First-principles data

formula  system  method  remark  result
interstitial H near the interface of Al2O3 on GaN(0001)  4.6 Å into the amorphous Al2O3 from interface 2, the N face, (000-1), of GaN against Al2O3, bonded to 1 O at charge +1, bonded to 1 Al at charge -1  TASK  one site in one model; a metastable level in HSE06; the same calculation in HSE06 missed its lab check  (0/-1) charge transition level above the VBM of GaN 0.34 eV
N vacancy with added F near the interface of SiO2 on the polar faces of GaN  1.3 Å inside GaN from interface 1, SiO2/GaN on the (0001) Ga face  hybrid DFT (HSE06)  one site in one model; a metastable level; its depth differs with its charge; this method missed its lab check  (+2/+1) charge transition level above the VBM of GaN 2.19 eV; (+1/0) charge transition level above the VBM of GaN 2.06 eV
Si dangling bond (backed by three N) with P in place of the Si near the interface of Si3N4 on the polar faces of GaN  1.0 Å from the N-face GaN (000-1) interface (interface 2) into the amorphous Si3N4  TASK  one site in one model; a metastable level in HSE06; the same calculation in HSE06 missed its lab check  (+1/0) charge transition level above the VBM of GaN 1.06 eV
N dangling bond (backed by three Ga) with O in place of the N near the interface of Al2SiO5 on GaN(0001)  1.2 Å inside GaN from interface 2, Al2SiO5/GaN on the (000-1) N face  hybrid DFT (HSE06)  one site in one model; this method missed its lab check  (+2/+1) charge transition level above the VBM of GaN 0.26 eV; (+1/0) charge transition level above the VBM of GaN 0.82 eV
gallium vacancy in the vicinity of the interface between a pseudomorphic Al0.5Ga0.5N layer and GaN(0001)  6.0-Å depth in Al0.5Ga0.5N relative to interface 2, where Al0.5Ga0.5N meets the (000-1) N-face of GaN, 4 bonds to N  DFT (r2SCAN)  one site in one model; one charge is only metastable; the defect moves or rebonds away from this site; includes a wider rearrangement of the stack; not converged with the cell's size; the same calculation in HSE06 missed its lab check  (+4/+3) charge transition level above the VBM of GaN -0.68 eV
interstitial H near the interface of pseudomorphic Al0.25Ga0.75N on GaN(0001)  5.0 Å into the Al0.25Ga0.75N from interface 1, the Ga face, (0001), of GaN against Al0.25Ga0.75N, bonded to 1 N at charge +1, bonded to 1 Al + 2 Ga at charge -1  HISS  one site in one model; a metastable level in HSE06; the same calculation in HSE06 missed its lab check  (0/-1) charge transition level above the VBM of GaN 2.35 eV